Calculated properties

Calculations on La5InSe8 (I-4) with r2SCAN+rVV10 yield a mean Bader charge (La) of 1.82 e, a mean Bader charge (In) of 0.61 e and a mean Bader charge (Se) of -1.22 e.
With r2SCAN+rVV10, we obtain for KNpSnCl6 (P-31c) a calculated band gap of 1.87 eV.
Calculations on Sc2Pt2Zn15 (R-3m) with r2SCAN meta-GGA yield a plasma frequency of 4.25 eV, a rms Fermi velocity of 5.31 ×10⁵ m/s, a resistivity times mean free path of 15.6 ×10⁻¹⁶ Ω m², a lowest plasma frequency of 3.89 eV, a highest plasma frequency of 4.89 eV and a resistivity times mean free path along best axis of 12.0 ×10⁻¹⁶ Ω m².
With r2SCAN meta-GGA, we obtain for Pt6Ge5 (P2_1/m) a states at Fermi level with spin-orbit coupling of 0.17 per eV per atom.
With r2SCAN meta-GGA, we obtain for Sc5ZnAl4 (P4/mmm) (remark: metallic, and in good metals electrons carry most of the heat) a bulk over shear modulus of 1.69, a longitudinal sound speed of 6.51 km/s, a transverse sound speed of 3.74 km/s, a mean sound speed of 4.15 km/s, a Debye temperature of 463 K and a minimum lattice thermal conductivity of 1.1 W/(m K).
With r2SCAN+rVV10, we obtain for C6H16AuBF4N4 (C2/c) an energy above hull of 152 meV/atom, a cohesive energy of 4.28 eV/atom, a density of 2.54 g/cm³ and a formation energy with spin-orbit coupling of -0.635 eV/atom.
With r2SCAN+rVV10, we obtain for Tl2PdBr2Cl2 (Cmmm) a distance to the next valence band of 0.53 eV.
Calculations on Hf2Pd3Zn (P4mm) with r2SCAN meta-GGA yield a mean Bader basin volume (Hf) of 13.3 Å³, a mean Bader basin volume (Pd) of 19.6 Å³ and a mean Bader basin volume (Zn) of 15.1 Å³.
With r2SCAN meta-GGA, we obtain for CuSO4·3H2O (Cc) an energy of formation of -1.14 eV/atom. In the lab, it shows a formation enthalpy of -1684.3 kJ/mol for CuSO4(H2O)3 (bonattite, 298 K).
Calculations on HgNi2F6 (P-31m) with r2SCAN+U shifted to the HSE06 gap yield a refractive index at long wavelengths of 1.63, an electronic permittivity of 2.65, a refractive index at 589 nm of 1.65, a birefringence at long wavelengths of 0.008, a birefringence at 589 nm of 0.008 and a Abbe number of 36.
Calculations on KMn(SO4)2 (P-1) with HSE06 hybrid DFT yield a calculated band gap of 2.81 eV.
Calculations on TaMo (P21/m) with r2SCAN meta-GGA yield a nearest neighbours (Mo–Mo) of 2.72 Å and a nearest neighbours (Ta–Mo) of 2.74 Å.
Calculations on Lu4CoB13 (P4/mnc) with r2SCAN meta-GGA yield an energy of formation of -0.56 eV/atom.
Calculations on Cd2OSe (I-42d) with r2SCAN meta-GGA yield a shear modulus of 15.5 GPa, a Young's modulus of 43.4 GPa, a Poisson ratio of 0.40, a density of 6.16 g/cm³, a hydrostatic bulk modulus of 75.1 GPa and a universal anisotropy index of 2.0.
Calculations on C14H12Br2N2Pb (C2/c) with HSE06 hybrid DFT yield a calculated least direct gap of 3.15 eV, a calculated band gap with spin-orbit coupling of 3.08 eV and a calculated least direct gap with spin-orbit coupling of 3.08 eV.
With r2SCAN+rVV10, we obtain for Cs2Ag2NpTe4 (C2/m) an electrons per atom (filled shells, Cs 5p) of 6.0, a band centre from the valence band top (filled shells, Cs 5p) of -8.86 eV, an electrons per atom (filled shells, Ag 4d) of 9.9, a band centre from the valence band top (filled shells, Ag 4d) of -4.00 eV, an electrons per atom (filled shells, Np 6d) of 2.3 and an electrons per atom (filled shells, Np 5f) of 4.0.